Zn3SbI3 [Pm]
functional: r2SCAN+rVV10 shifted to the HSE06 gap
calculated absorption onset relative to the band gap: 0.64 eV
energy at which direct absorption first reaches 10 per micrometre: 3.08 eV
absorption coefficient at 589 nm from direct transitions: 0.41 per μm
ideal solar cell efficiency η (thickness L = 0.5 μm, direct absorption): 14.4 %

AgPdRhO4 [Imma]
functional: r2SCAN shifted to the HSE06 gap
calculated absorption onset relative to the band gap: 0.05 eV
energy at which direct absorption first reaches 10 per micrometre: 1.51 eV
absorption coefficient at 589 nm from direct transitions: 29 per μm
ideal solar cell efficiency η (thickness L = 0.5 μm, direct absorption): 31.0 %